Calculated properties

| Formula | System | Functional | Remark | Minimum activation energy over directions, referenced to bulk diffusion [eV] | Activation energy in the easiest direction minus the bulk value, plus the segregation energy [eV] |
|---|---|---|---|---|---|
| Bi diffusion along the coincidence interface of Rh(111) with O-terminated α-quartz SiO₂(0001) | 13:4 coincidence cell, rotation angle 13.9°, SiO₂ strained by -1.5% and -1.5% | PBEsol | the same calculation in r2SCAN missed its lab check; an idealized interface; metastable, as the host can rebuild around the defect; the defect probably lies lower away from the interface; may depend on the cell's width | -0.67 | -2.55 |